Computed values

Within DD-RSH-CAM, Re_Hf in CdI2-type HfS2 is found to have a closest rhenium–sulfur distance, charge state 0 of 2.45 Å, an off-center displacement of Re (charge state 0) of 0.01 Å, a closest rhenium–sulfur distance, charge state -1 of 2.45 Å and an off-center displacement of Re (charge state -1) of 0.04 Å.